{"formula": "titanium disilicide", "sg": "Fddd", "case": "free-standing 1.7 nm thick (001) film, with a the shortest axis and c the longest, 8 atomic layers, with 5.1 F atoms/nm² adsorbed in an ordered layer on the top face", "xc": "PBEsol on rescaled r²SCAN geometries", "electronic density of states D(EF) per atom of the conducting material [states/(eV atom)]": 0.366}
{"formula": "zirconium disilicide", "sg": "Cmcm", "case": "randomly placed Si atoms on Zr sites, 2.9 per 100 lattice sites, or 9% of the Zr sites, atoms at rest, averaged over directions", "xc": "LDA + Kubo-Greenwood on PBEsol geometries", "remark": "not checked against measurements; many defects may have changed form on relaxing", "residual (zero-temperature) resistivity [uOhm cm]": 100, "specific residual resistivity of the defects ρ0/c [μΩ cm per % of sites]": 34}
{"formula": "amorphous mixed oxide of indium, gallium and zinc in the atomic proportions 2:1:2", "case": "In atom (with a share of the trapped electrons; neighbours O at 2.12, 2.19, 2.39 and 2.42 Å; nearest metal In at 3.10 Å; 1.85 Å from the defect) at an O vacancy (charge 0; the missing O was bonded to 3 In; nearest metals In at 1.8 Å, In at 1.9 Å, In at 2.5 Å, In at 3.2 Å and Zn at 3.5 Å)", "xc": "r²SCAN", "remark": "a learned potential made the glass", "increase in s-electron count within the atomic sphere relative to the same atom without the defect": 0.14}
{"formula": "single molybdenum adatom on copper (110) subjected to 3% in-plane biaxial compression", "xc": "RPBE", "remark": "the same calculation in r2SCAN+rVV10 missed its lab check on metal adatoms; the adatom is metastable, as it's lower once it enters or rearranges the surface; the adatom is partly embedded, or the surface buckles under it", "adsorption energy relative to the free atom (negative = bound) [eV]": -2.739}
{"formula": "complex formed between Si(OCH3)3(CH2CH2CH3) and Si(OH)(CH3)(OSiH3)2 before they react in the gas phase to yield Si(CH3)(OSiH3)2(OSi(OCH3)2(CH2CH2CH3)) and CH3OH", "case": "singlet; second reactant: a molecular model of a silanol beside a methyl; surface modeled: a low-k organosilicate", "xc": "r²SCAN-D4//ωB97X-D3(BJ)", "remark": "not checked against measurements", "enthalpy at 298 K with respect to the infinitely separated reactants [kJ/mol]": -48.0}
{"formula": "hydrogen interstitial (H_i) in amorphous In-Ga oxide with In:Ga = 3:1", "case": "charge -1, with H bonded to In at 1.83 Å, In at 1.97 Å, and 2.40 Å from the nearest O", "xc": "r²SCAN", "remark": "a learned potential made the glass; this method's wavenumbers just missed their lab check", "highest harmonic vibrational frequency of H [cm⁻¹]": 1509, "Bader charge of H [e]": -0.45}
{"formula": "amorphous InGaZnO4", "case": "Ga atom (bonded to 4 O; 3.15 Å from the defect) at an O vacancy (charge 0; the missing O was bonded to 2 Ga and 1 Zn; nearest metals Ga at 2.3 Å, Zn at 2.7 Å, Ga at 3.1 Å, Ga at 3.2 Å and Zn at 3.5 Å)", "xc": "HSE06 on r²SCAN geometries", "remark": "such values missed their lab check; a learned potential made the glass; includes a lasting rearrangement of the glass; the sign means little, as η is near 1", "NQCC C_Q for Ga-71 [MHz]": -12.8}
{"formula": "gas-phase reaction TiCl4(NH3) → TiCl4 + NH3", "xc": "a collision-limit estimate on r²SCAN-D4//PBE0-D3(BJ)", "remark": "not checked against measurements", "log10 of the upper limit to the high-pressure-limit rate constant (s⁻¹) at 200 °C": 10.1, "log10 of the upper limit to the high-pressure-limit rate constant (s⁻¹) at 300 °C": 11.3, "log10 of the upper limit to the high-pressure-limit rate constant (s⁻¹) at 400 °C": 12.1}
{"formula": "corundum (aluminum oxide)", "case": "point defect Cu_Al, neutral, 2 unpaired electrons, 1e20 defects/cm³, 300 K, relaxation-time approximation", "xc": "r²SCAN + T-matrix and Boltzmann transport", "remark": "this method missed its lab check; leaves out scattering by the defect's spin or reorientation", "phonon frequency at 50% cumulative lattice thermal conductivity [THz]": 4.5, "MFP below which phonons contribute 50% of the lattice thermal conductivity [nm]": 56}
{"formula": "bare Ru(0001)", "case": "reaction RuO4 → RuO3* + O* at a full inhibitor layer of CF3COOH (bound by CF3COOH → C2O2F3* + ½ H2; 6.3 per nm²), 1.57 nm² cell", "xc": "r²SCAN+rVV10", "remark": "not checked against measurements; the inhibitors move aside, over an unknown barrier", "ΔEr for forming the adsorbed products from the non-interacting reactants [eV]": -3.08}
{"formula": "the aqueous equilibrium [Cu(CH2N5)(H2O)5]⁺ ⇌ [Cu(CH2N5)(OH)(H2O)3] + H2O + H⁺", "case": "ligand, in any protonation state: 5-aminotetrazolate", "xc": "ωB97M-V/SMD//B3LYP-D4 with no outer waters and a literature proton hydration energy", "remark": "this method missed its lab check; the method's mean absolute error on like measurements is 4.1 log units", "negative base-10 logarithm of the acid dissociation constant at 25 °C": 5.0, "ΔG°_rxn(25 °C) [kJ/mol]": 28.7}
{"formula": "bare monoclinic ZrO2(-111)", "case": "ordered monolayer of the carboxylic acid C3H6O2 (R-COOH → RCOO* + H*, R = ethyl, H* on a surface anion), 2.25 molecules per nm², 1 per cell", "xc": "optB88-vdW on rev-vdW-DF2 geometries", "remark": "not checked against measurements", "grafting energy per molecule from the vapour onto the ungrafted surface (favourable when negative) [eV]": -2.59}